{"formula": "amorphous SiO2 with a surface OH density of 4.1 nm⁻²", "case": "O atom (in a molecule with no bond to the surface; bonded to C; accepting 2 H bonds from O) of intact adsorbed butanal, coverage 0.69 per nm²", "xc": "PBEsol ΔSCF on r2SCAN+rVV10 geometries", "remark": "not checked against measurements; one small patch, and a learned potential made the glass; the surface is metastable, as it has a lower form; at best metastable, as a reacted form is lower", "core-level O 1s binding-energy shift (relative to O bonded to C in gaseous butanal) [eV]": 0.40}
{"formula": "HF-mediated Si–N bond cleavage in the Si(NHSiH3)(NH2)2-NHSiH3 cluster model of SiN_x in water", "case": "3 further explicit waters, etchant at 1 mol/L, associative path", "xc": "ωB97M-V/SMD//B3LYP-D4", "remark": "this method missed its lab check; in ωB97M-V/SMD it lies below a neighboring minimum, so is no barrier from that side", "Gibbs energy of the second transition state relative to the separated reactants (2 H transfers, 25 °C) [kJ/mol]": 17.7, "Gibbs energy of the third transition state relative to the separated reactants (H transfer, 25 °C) [kJ/mol]": 20.1, "Gibbs energy of the fourth transition state relative to the separated reactants (Si-N breaks, 25 °C) [kJ/mol]": -6.3}
{"formula": "perovskite CaTiO3 with 2 Sn for Ti in 8 formula units", "case": "one quasi-random cell, stress-free", "xc": "PBEsol", "remark": "not checked against measurements", "energy relative to 0.75 perovskite CaTiO3 + 0.25 perovskite CaSnO3 [meV per formula unit]": 34.2}
{"formula": "amorphous InGaZnO4", "case": "O atom (bonded to 2 In, 1 Ga and 1 Zn; 3.79 Å from the defect) at an O vacancy (charge +2; the missing O was bonded to 1 In, 1 Ga and 2 Zn; nearest metals Ga at 2.0 Å, Zn at 2.1 Å, Zn at 2.2 Å, In at 2.4 Å and Ga at 3.5 Å)", "xc": "LAK on r2SCAN geometries", "remark": "such values missed their lab check; a learned potential made the glass", "quadrupole coupling C_Q of ¹⁷O [MHz]": -2.68}
{"formula": "the gas-phase reaction C6H5NH2 + Si(NH2)(OSiH3)3 → NH3 + Si(OSiH3)3(NHC6H5)", "case": "second reactant: a molecular model of an amino group on oxide; surface modeled: silicon oxynitride", "xc": "ωB97M-V//ωB97X-D3(BJ)", "remark": "not checked against measurements", "reaction enthalpy at 298 K [kJ/mol]": -8.5, "Gibbs energy of reaction at 100 °C and 1 bar [kJ/mol]": 9.0, "Gibbs energy of reaction at 200 °C and 1 bar [kJ/mol]": 14.4, "Gibbs energy of reaction at 300 °C and 1 bar [kJ/mol]": 20.1, "Gibbs energy of reaction at 400 °C and 1 bar [kJ/mol]": 25.8}
{"formula": "w-AlN:Y with Y at 33.3% of cation sites", "case": "stress-free, one quasi-random Al32Y16N48 cell, single domain", "xc": "PBEsol", "remark": "not checked against measurements", "piezoelectric constant e33 [C/m²]": 2.23, "piezoelectric constant e31 [C/m²]": -0.82, "piezoelectric constant e15 [C/m²]": -0.42, "piezoelectric constant e31,f of a clamped film [C/m²]": -2.11}
{"formula": "gaseous WFCl3⁺", "case": "doublet, cation of: trichlorofluorotungsten", "xc": "ωB97X-D3(BJ)", "zero-point energy [eV]": 0.178, "lowest harmonic wavenumber [cm-1]": 86, "highest harmonic wavenumber [cm-1]": 772}
{"formula": "amorphous oxide with a metal composition of In:Ga:Zn = 5:1:6", "case": "Zn atom (bonded to 5 O at 1.96 to 2.17 Å), defect-free, quenched sample 3", "xc": "r²SCAN", "remark": "such values missed their lab check; a learned potential made the glass; the sign means little, as η is near 1", "quadrupole coupling C_Q of ⁶⁷Zn [MHz]": -25.5, "field-gradient asymmetry η": 0.94}
{"formula": "Si-doped polar orthorhombic Hf0.5Zr0.5O2 (Pca2₁) with Si on 6.25% of cation sites", "case": "(111) film at -2% biaxial strain, one quasi-random Hf15Zr15Si2O64 cell", "xc": "r2SCAN+rVV10", "volume per cation site [Å³]": 32.76, "mean polar displacement of the anions from their fluorite sites [Å]": 0.220, "mean in-plane stress (positive if tensile) [GPa]": -6.6}
{"formula": "tantalum substituting for aluminum at the 180-degree domain wall on (10-10) in wurtzite AlN", "case": "the zigzag inversion boundary IDB*, charge +2, one defect per 93 Å² of wall, wall moving held flat", "xc": "LDA on r2SCAN+rVV10 geometries", "remark": "not checked against measurements", "barrier for the same area of wall without the defect [eV]": 2.976}
{"formula": "cubic TaC", "sg": "Fm-3m", "case": "randomly placed B atoms on C sites, 12.0 per 100 lattice sites, or 24% of the C sites", "xc": "PBEsol", "root-mean-square displacement of the atoms from their lattice sites [Å]": 0.02, "largest principal strain against the perfect crystal at equal volume (in any cell, uncertain by up to 2 points) [%]": 0.1}
{"formula": "interface formed by the (0001) surface of hcp ruthenium and the (111) surface of fcc iridium", "case": "the lowest in energy of 3 small samples, listed from the bottom up, strained by up to 0.3%, close-packed rows parallel, with about 50% of the atoms exchanged at random between the two interfacial planes", "xc": "PBEsol with spin–orbit coupling + Landauer transport", "remark": "the same calculation in r2SCAN missed its lab check on sharp joins of pure metals; the mixing is imposed, and needn't be stable", "specific resistance [fΩ m²]": 0.332, "mean electron reflection probability (incident from the lower Ru) [%]": 33.5, "mean electron reflection probability (incident from the upper Ir) [%]": 39.7, "Landauer conductance per area [×10¹⁵ S/m²]": 1.101}
{"formula": "amorphous In-Ga-Zn oxide (In:Ga:Zn = 4:1:1)", "case": "Ga atom (bonded to 5 O; 3.33 Å from the defect) at interstitial H (charge -1; as H on metal; nearest metals Zn at 1.8 Å, In at 1.8 Å, In at 2.8 Å, Ga at 2.9 Å and In at 3.0 Å)", "xc": "LAK on r2SCAN geometries", "remark": "such values missed their lab check; a learned potential made the glass; usually not the lowest form at this charge", "quadrupole coupling C_Q of ⁷¹Ga [MHz]": 8.2}
{"formula": "h-BN-like AlN with 25% Sc substitution on the cation sublattice, layers constrained to be planar", "case": "clamped to the wurtzite phase's (0001) plane at +2% biaxial strain, one quasi-random Al36Sc12N48 cell", "xc": "r2SCAN+rVV10", "remark": "the same calculation in HSE06 missed its lab check", "theoretical band gap (counting any defect levels) [eV]": 2.04}
{"formula": "silicon (100) surface, initially bare with p(2×2) buckled dimers, with 3.4 × 10¹⁴ Br atoms/cm² adsorbed", "case": "1.18 nm² cell", "xc": "r2SCAN+rVV10", "number of broken back bonds in the cell": 0.0}
{"formula": "H_i defect in amorphous In-Zn oxide, cation ratio In:Zn = 1:2", "case": "charge -1, as a hydroxyl whose O is bonded to Zn at 1.90 Å, Zn at 2.05 Å, with the next O 1.55 Å from H", "xc": "r²SCAN", "remark": "a learned potential made the glass; this method's wavenumbers just missed their lab check", "harmonic O-H stretch wavenumber [cm-1]": 2845, "O-H bond length [Å]": 1.007, "Bader charge of H [e]": 0.61}